First-principles data

orthorhombic ordered W₀.₅Mo₀.₅Se₁.₅Te₀.₅ in Pmm2, orthorhombic, As substituting for Se (AsSe) (site 2 of 3), 1 in 12 | rVV10 | theoretical widest gap near the Fermi level: 0.572 eV | theoretical gap between filled and empty levels: 0.000 eV